DFT results

Compound  Space group  Case  Functional  Remark  Result
trigonal Li₂Ac₃OsO₉ (lithium actinium osmium oxide)  P-3m1, trigonal  -  DFT (r2SCAN)  -  resistivity × MFP, worst axis 156 ×10⁻¹⁶ Ω m²; degree of transport spin polarisation 100 %
tetragonal Co₂Ba₄Se₄I₅  I4/m, tetragonal  -  r²SCAN+rVV10  -  shortest Co–Se bond length 2.33 Å; shortest Ba–Se bond length 3.25 Å; shortest Ba–I bond length 3.53 Å
trigonal Ti₅V₇ intermetallic  P-3m1, trigonal  -  DFT (r2SCAN)  -  average net Bader charge per Ti atom 0.89 e; average net Bader charge per V atom -0.64 e
monoclinic Li₄PtTiO₆ (lithium platinum titanium oxide)  C2, monoclinic  -  DFT (r2SCAN)  -  SOC-corrected cohesive energy 4.94 eV/atom
monoclinic AgAuSn₄ intermetallic  P2/m, monoclinic  -  DFT (r2SCAN)  -  principal EFG component Vzz at the Ag site 0.75 ×10²¹ V/m²; (Vxx − Vyy)/Vzz at the Ag site 0.75
cubic BaPdZn₃ intermetallic  Pm-3m, cubic  -  DFT (r2SCAN)  -  ΔEf -0.35 eV/atom
monoclinic SrMgCo₂F₈ (strontium magnesium cobalt fluoride)  P2/m, monoclinic  -  r²SCAN+U  -  single-crystal elastic constant C44 25.2 GPa; single-crystal elastic constant C55 74.4 GPa; single-crystal elastic constant C66 31.0 GPa; single-crystal elastic constant C15 7.8 GPa; single-crystal elastic constant C25 22.7 GPa; single-crystal elastic constant C35 13.7 GPa
monoclinic Cr₂Cs₃O₈H  C2/c, monoclinic  -  DFT (r2SCAN)  -  occupation n_1s per H atom 0.3; mean energy of the filled hydrogen 1s states measured from the valence band edge -5.72 eV
tetragonal FeNiRh₂ intermetallic  P4/mmm, tetragonal  -  DFT (r2SCAN)  -  L* (CIELAB colour) 87; color coordinate a* 0.00; yellowness (b*) 1; colour coordinate C* (CIELAB) 1
trigonal LaPdBr (lanthanum palladium bromide)  P-3m1, trigonal  -  r²SCAN+rVV10  -  shortest Pd–Pd bond length 2.66 Å; shortest La–Pd bond length 2.96 Å; shortest La–Br bond length 3.12 Å
monoclinic AuNbS₃ (gold niobium sulfide)  P2₁/m, monoclinic  -  r²SCAN+rVV10  -  cell volume per atom 21.1 Å^3/atom
orthorhombic SnSiP₃  Pnma, orthorhombic  119Sn Mössbauer spectroscopy  DFT (r2SCAN)  -  δ(Sn) relative to CaSnO₃ or SnO₂ 2.73 mm/s; electric quadrupole splitting at the tin nucleus -0.49 mm/s; principal EFG component Vzz at the Sn site 5.65 ×10²¹ V/m²; (Vxx − Vyy)/Vzz at the Sn site 0.57
monoclinic SrHfBr₆ (strontium hafnium bromide)  C2/m, monoclinic  -  r²SCAN+rVV10  -  m*e (∥ layers) 1.5 m0; electron density-of-states effective mass 2.2 m0; effective density of states at the conduction band edge at 300 K 8.3e+19 cm⁻³; splitting between the lowest and second-lowest conduction bands 0.12 eV; effective mass (holes) 4.0 m0; mh* (∥ layers) 4.2 m0
orthorhombic PdGa₃ intermetallic  Pnma, orthorhombic  -  DFT (r2SCAN)  -  interband part of Im ε(ω) at a photon energy of 0.5 eV 64; interband part of Im ε(ω) at a photon energy of 0.75 eV 48; interband part of Im ε(ω) at a photon energy of 1 eV 43; interband part of Im ε(ω) at a photon energy of 1.25 eV 39; interband part of Im ε(ω) at a photon energy of 1.5 eV 35; interband part of Im ε(ω) at a photon energy of 2 eV 32
Na5SrBr7  Cmcm  -  r²SCAN+rVV10  -  average net Bader charge per Na atom 0.87 e; average net Bader charge per Sr atom 1.61 e; average net Bader charge per Br atom -0.85 e
trigonal Ba₃SnTa₂O₉ (barium tin tantalum oxide)  P-3m1, trigonal  -  DFT (r2SCAN)  -  average net Bader charge per Ba atom 1.61 e; average net Bader charge per Sn atom 1.48 e; average net Bader charge per Ta atom 2.94 e; average net Bader charge per O atom -1.35 e
C12H12CuN4O4  C2/c  -  r²SCAN+rVV10  -  shortest N–H bond length 1.01 Å; shortest C–H bond length 1.08 Å; shortest C–O bond length 1.25 Å; shortest C–N bond length 1.34 Å; shortest Cu–O bond length 1.99 Å
Mn2FeGeN  P4/mmm  -  DFT (r2SCAN)  -  average net Bader charge per Mn atom 0.88 e; average net Bader charge per Fe atom 0.64 e; average net Bader charge per Ge atom -0.78 e; average net Bader charge per N atom -1.62 e
orthorhombic La₂Zn₂Si₃ (lanthanum zinc silicide)  Cmcm, orthorhombic  -  DFT (r2SCAN)  -  spectral position of the reflectivity minimum 440 nm; R_min at the reflectivity dip 48 %
rhombohedral CaGa₃B₄O₁₂  R32, rhombohedral  -  DFT (r2SCAN)  -  Ca-3d N(EF) per eV per Ca atom 0.036; Ga-4s N(EF) per eV per Ga atom 0.003; Ga-4p N(EF) per eV per Ga atom 0.006; B-2p N(EF) per eV per B atom 0.009; O-2p N(EF) per eV per O atom 0.33
hexagonal RaH₂ (radium hydride)  P6₃/mmc, hexagonal  -  hybrid DFT (HSE06)  -  computed electronic band gap 2.79 eV
hexagonal SnTi₄SbN₂  P-6m2, hexagonal  -  DFT (r2SCAN)  -  width of the hyperbolic region 0.00 eV; average imaginary part of the interband relative permittivity (800–2500 nm) 36
tetragonal Ca₂Pd₃Ga₄Al intermetallic  P-4m2, tetragonal  -  DFT (r2SCAN)  metallic, and in good metals electrons carry most of the heat  ratio of bulk modulus to shear modulus 3.47; longitudinal sound velocity 4.42 km s⁻¹; transverse acoustic velocity 2.02 km s⁻¹; average acoustic velocity 2.27 km s⁻¹; Debye temp. 254 K; minimal lattice thermal conductivity (k_min) 0.66 W m-1 K-1
monoclinic MnTaSe₄ (manganese tantalum selenide)  P2/m, monoclinic  -  hybrid DFT (HSE06)  -  computed electronic band gap 0.00 eV
Sc5AgGa2  I4/mcm  -  DFT (r2SCAN)  -  interband part of Im ε(ω) at a photon energy of 0.5 eV 78; interband part of Im ε(ω) at a photon energy of 0.75 eV 49; interband part of Im ε(ω) at a photon energy of 1 eV 45; interband part of Im ε(ω) at a photon energy of 1.25 eV 31; interband part of Im ε(ω) at a photon energy of 1.5 eV 21; interband part of Im ε(ω) at a photon energy of 2 eV 9.7
CaRu2Si2  I4/mmm  -  DFT (r2SCAN)  -  average imaginary part of the interband relative permittivity (800–2500 nm) 29
hexagonal SnY₄C₂S  P-6m2, hexagonal  119Sn Mössbauer spectroscopy  DFT (r2SCAN)  -  δ(Sn) relative to CaSnO₃ or SnO₂ 2.29 mm/s; electric quadrupole splitting at the tin nucleus 3.37 mm/s; principal EFG component Vzz at the Sn site -40.7 ×10²¹ V/m²; (Vxx − Vyy)/Vzz at the Sn site 0.00
monoclinic Mg₂Ag₃Ga₈ intermetallic  C2/m, monoclinic  -  DFT (r2SCAN)  -  width of the hyperbolic region 0.00 eV; average imaginary part of the interband relative permittivity (800–2500 nm) 70
tetragonal Na₂BaTiSe₄ (sodium barium titanium selenide)  I-42m, tetragonal  -  r²SCAN+rVV10  -  electron density-of-states effective mass 1.8 m0; effective density of states at the conduction band edge at 300 K 6e+19 cm⁻³; splitting between the lowest and second-lowest conduction bands 0.10 eV; effective mass (holes) 1.1 m0; valence-band density-of-states effective mass 0.98 m0; effective density of states for holes at T = 300 K 2.4e+19 cm⁻³
tetragonal Sr₂Ir₃AuSn₄ intermetallic  P-4m2, tetragonal  -  DFT (r2SCAN)  -  interband part of Im ε(ω) at a photon energy of 3 eV 7.0; interband part of Im ε(ω) at a photon energy of 5 eV 6.4
orthorhombic La₂Rh₂In intermetallic  Immm, orthorhombic  -  DFT (r2SCAN)  -  plasma frequency 3.55 eV; Fermi velocity vF (rms) 4.06 ×10⁵ m/s; ρλ 17.1 ×10⁻¹⁶ Ω m²; plasma frequency along the direction where it is lowest 2.98 eV; maximum plasma energy ħω_p 4.29 eV; ρλ product along the best axis 12.3 ×10⁻¹⁶ Ω m²
KMnPO4  P-1  -  hybrid DFT (HSE06)  -  computed electronic band gap 4.75 eV